Calculated properties

1. Cu2ZrF8 (I422): r2SCAN+D3(BJ)-ATM volume 13 Å³/atom
2. MgZnHg4Se6 (Cm): DFT-PBEsol volume 27 Å³/atom